DFT results

Pb3Ti2O7 in I4/mmm by LAK (remark: doubtful: it includes the strain energy of another functional's geometry) => formation energy from the elements -2.40 eV atom⁻¹
Ni2Cr3CGe3 in P6_3/mcm by PBE => formation energy from the elements -0.11 eV atom⁻¹
Sc2TaNbO8 in P2 by revTPSS (remark: doubtful: it includes the strain energy of another functional's geometry) => formation energy from the elements -3.06 eV atom⁻¹
L12 Fe3Ga by AM05 (remark: doubtful: it includes the strain energy of another functional's geometry) => formation energy from the elements -0.15 eV atom⁻¹
ScTiN2 in P4mm by PET-OMat-S (machine-learned potential) => formation energy from the elements -1.85 eV atom⁻¹
InBPSb in R3m by PBE => formation energy from the elements 0.12 eV atom⁻¹
RuCoSi4 in R-3m by PBEsol => formation energy from the elements -0.45 eV atom⁻¹
YGaAl2N4 in P3m1 by r²SCAN (remark: doubtful: it includes the strain energy of another functional's geometry) => formation energy from the elements -1.21 eV atom⁻¹